DFT results

Within Boltzmann transport with scattering in proportion to the density of states (r²SCAN's bands fitted to HSE06's, with spin-orbit coupling), Sb₂TeSe₂ in R3m, No. 160 (temperature: 600, bands: hse06) is found to have a Seebeck coefficient without doping at 600 K, with scattering in proportion to the density of states of -133 μV/K.

half-Heusler ScNiSb in F-43m (temperature: 600, bands: hse06) was studied in Boltzmann transport with scattering in proportion to the density of states (r²SCAN's bands fitted to HSE06's, with spin-orbit coupling), where its Seebeck coefficient without doping at 600 K, with scattering in proportion to the density of states equals 253 μV/K.

Within Boltzmann transport with scattering in proportion to the density of states (r²SCAN's bands fitted to HSE06's, with spin-orbit coupling), Cu2CdGeTe2Se2 in Fmm2 (temperature: 600, bands: hse06) is found to have a Seebeck coefficient without doping at 600 K, with scattering in proportion to the density of states of -367 μV/K.